DFT results

With DFT (PBEsol), we obtain for the band of the umbrella of SiH3 bonded to O (one mode per cell) at the reacting site after the step O-H* + SiH3(NiPr2) → O-SiH3* + HNiPr2 on a-SiO2 surface at a coverage of 4.1 OH/nm² (1.5 nm² cell) (remark: not checked against measurements; one small patch, and a learned potential made the glass; the product may have lower forms) an infrared intensity per cell for polarization perpendicular to the surface of 15 km/mol.
With DFT (PBEsol), we obtain for the band of the bend of SiH bonded to three Si (2 modes per cell) at the reacting site after the step NH3(g) → NH2* + H* (at the two atoms of one dimer (bare Si and bare Si)) on clean Si(001)-2×1 (2.4 nm² cell) (remark: not checked against measurements; the product may have lower forms; rough, from few k-points) an in-plane infrared intensity Ix + Iy per cell of 780 km/mol.